Computed values

| Crystal | Space group | Theory | Average lattice thermal conductivity at 300 K [W/mK] | κ_L perpendicular to c at 300 K [W/mK] | Lattice thermal conductivity parallel to c (300 K) [W/mK] | κ_l,avg (300 K, no isotope scattering) [W/mK] |
|---|---|---|---|---|---|---|
| LaBiO3 | R-3, rhombohedral | PET-OMat-S (machine-learned potential) | 1.970 | 2.068 | 1.772 | 1.970 |
| CuInGeS4 | I-4 | PET-OMAD-S+D3(BJ) (machine-learned potential) | 5.995 | 5.284 | 7.416 | 6.057 |